DFT results

Task: estimate the the study of doping limits (r²SCAN, against HSE06's band edges) result for BeCdGe₂As₄ (I-4).
Answer: depth of the n-type pinning level below the bottom of the conduction band 0.049 eV and p-type pinning energy relative to the VBM -0.03 eV

Task: estimate the HSE06, as a correction to r²SCAN result for the La₈GaAl₇O₂₄ (11-20) surface (R-3) (against: InP) (remark: about 1.0 eV less on a face of like energy).
Answer: ionisation potential at the HSE06 level 7.49 eV and HSE06 electron affinity 1.92 eV

Q: What does the study of doping limits (r²SCAN+rVV10, against HSE06's band edges) give for spinel CuIn₅S₈?
A: The depth of the n-type pinning level below the bottom of the conduction band is -0.57 eV and the p-type pinning energy relative to the VBM is 0.52 eV.

Task: estimate the r²SCAN+rVV10 result for SrGa₂O(BO₃)₂ (R-3c).
Answer: ΔEf -2.55 eV per atom

Q: What does r²SCAN+rVV10 give for CaAg₂Se₂ (P-3m1)?
A: The donor level depth EC − ED (hydrogenic model) is 10.7 meV, the hydrogenic donor radius is 47.6 Å and the static dielectric constant for point-charge screening is 14.1.

Q: What does DFT (r2SCAN) give for the Nb₅Ge₃C (10-11) surface (P6₃/mcm)?
A: The surface formation energy is 2.13 J m-2.

Task: estimate the DFT (r2SCAN) result for WSiO₅ (P4/n).
Answer: net magnetization 0.00 μB/atom

Q: What does DFT (r2SCAN) give for ScGe₃ (Cmcm)?
A: The elongation ratio of the Wulff shape is 1.07, the flatness of the Wulff construction is 1.04, the dominant facet family's share of the equilibrium crystal shape (ECS) area is 30 %, the area-weighted mean surface energy from the Wulff construction is 0.992 J m-2, the E_f of a 5 nm nanoparticle is -0.241 eV per atom and the degree of sphericity of the equilibrium crystal habit is 0.96.

Task: estimate the DFT-PBEsol result for the (11-23) surface of Mo2Co3Si (P63/mmc) (no spin).
Answer: surface formation energy 3.22 J m-2

Q: What does r²SCAN+rVV10 give for the Cu₂SeCl (100) surface (I-42d)?
A: The surface formation energy is 0.40 J m-2.

Q: What does DFT (r2SCAN) give for AgGa₃₁Sb₈As₂₄ (R3m)?
A: The ρ_calc is 5.39 g/cm³, the energy relative to competing phases is 52 meV per atom, the cohesive energy Ec is 3.15 eV per atom and the DOS at the Fermi level is 0.12 per eV per atom.

Task: estimate the r²SCAN+rVV10, against HSE06's band edges result for interstitial C in As2Te2Se (R-3m) (remark: relaxed again to a volume 8% larger than its try's).
Answer: depth of the donor charge transition level from the CBM 0.51 eV, energy of the defect's acceptor level (E_VBM = 0) 0.31 eV and ionization energy of the deepest defect level, measured from the nearer band edge 0.31 eV

Task: estimate the r²SCAN+rVV10 result for the Cd₃ZnTe₄ (102) surface (I-42m).
Answer: VBM depth below vacuum 5.49 eV

Q: What does DFT (r2SCAN) give for a neutral S vacancy in BaLaAuS3 (Cmcm) (S-rich)?
A: The formation energy is 2.39 eV.

Task: estimate the rev-vdW-DF2 result for In₂Sb₂Te₅ (P-3m1).
Answer: ρ_calc 6.46 g/cm³, energy relative to competing phases 41 meV per atom and DOS at the Fermi level 0.55 per eV per atom

Q: What does r²SCANh give for LiGeSbTe₃ (P3m1)?
A: The ΔEf is -0.34 eV per atom.

Q: What does DFT (r2SCAN) give for CaIn₂P₂ (P6₃/mmc)?
A: The compression modulus is 60 GPa.

Q: What does G0W0@r²SCAN (with r²SCAN's spin-orbit coupling added) give for K2GeAs2 (Ibam)?
A: The calculated spin-orbit-corrected G0W0 minimum direct gap is 2.09 eV and the calculated ΔEg (direct minus fundamental, SOC-corrected G0W0) is 0.12 eV.

Q: What does DFT (r2SCAN) give for the (010) surface of Hf2CuN (Cmcm)?
A: The electron work function is 4.70 eV.

Task: estimate the DFT (r2SCAN) result for SiNCl (Pca2₁).
Answer: average volume per atom 18.0 Å^3/atom

Q: What does DFT (r2SCAN) give for CeSn₃ (Pm-3m)?
A: The elongation ratio of the Wulff shape is 1, the flatness of the Wulff construction is 1, the area-weighted mean surface energy from the Wulff construction is 0.589 J m-2, the E_f of a 5 nm nanoparticle is -0.407 eV per atom and the degree of sphericity of the equilibrium crystal habit is 0.91.

Q: What does DFT (r2SCAN) give for the CrNi₂₇Si₂₆ (110) surface (Pm-3m)?
A: The electron work function is 4.75 eV.

Task: estimate the DFT-PBEsol result for Y₅CS₄ (I4/m).
Answer: compression modulus 103 GPa

Q: What does DFT (r2SCAN) give for Ir3Si2 (Pnma)?
A: The ΔEf is -0.41 eV per atom.

Task: estimate the HSE06+D3 result for SbB31N32 (Imm2) (remark: the magnetic order is undecided).
Answer: net magnetization 0.03 μB/atom

Task: estimate the DFT (r2SCAN) result for the (110) surface of ZnGaAlO4 (Imma).
Answer: surface formation energy 1.50 J m-2

Q: What does the study of adsorption in HSE06 (starting from r²SCAN's structures) give for the Hf₆PtAl₂ (11-21) surface (P-62m)?
A: The HSE06 adsorption energy of O is -3.57 eV.

Task: estimate the DFT (r2SCAN) result for the Sc₁₂Al₁₁SbN₂₄ (010) surface (Pm).
Answer: surface formation energy 1.30 J m-2

Q: What does hybrid DFT (HSE06) give for TlMgBr₃ (Cmcm)?
A: The calculated energy band gap is 4.15 eV.

Task: estimate the DFT (LDA) result for the ScHf₅N₅ (20-1) surface (C2/m).
Answer: surface formation energy 1.93 J m-2

Task: estimate the DFT (r2SCAN) result for Hf₃Sb (I-4).
Answer: average volume per atom 22.2 Å^3/atom

Task: estimate the DFT (r2SCAN) result for CuMgF₅ (C2/c).
Answer: net magnetization 0.00 μB/atom